Simulation summary

| compound | space group | system | method | remark | result |
|---|---|---|---|---|---|
| amorphous In-Ga oxide (In:Ga = 1:2) | - | O atom (bonded to 1 In and 3 Ga; 2.86 Å from the defect) at an O vacancy holding two H (charge 0; as two H on metals; the missing O was bonded to 2 In and 1 Ga; nearest metals Ga at 1.9 Å, Ga at 2.7 Å, In at 2.9 Å, Ga at 3.2 Å and In at 3.3 Å) | LAK on r2SCAN geometries | such values missed their lab check; a learned potential made the glass | ¹⁷O quadrupolar coupling constant C_Q -1.86 MHz |
| PtAl₂ | No. 225 | Cu solute, chemical-potential range limited by precipitation of the pure elements or by vacancies forming spontaneously, without other compounds as competing phases | RPBE on r2SCAN geometries | the same calculation in r2SCAN missed its lab check | equilibrium activation energy for diffusion by the Al vacancy mechanism, relative to its most stable site (Pt-rich limit) 1.63 eV; activation energy for Al-vacancy-mediated diffusion at equilibrium under Al-rich conditions, referenced to the most stable site 4.75 eV |